adsorbate-free buckled-dimer Si(100)-p(2×2) surface, recoil ejection of Si from the surface, kick along the outward normal to the Si atom, which has 3 Si-Si bonds to the surface and is outermost, 1.18 nm² cell at 0 K by r²SCAN (remark: this method missed its lab check on differences between elements' cohesive energies) => unrelaxed removal energy of neutral Si (all atoms fixed) 6.34 eV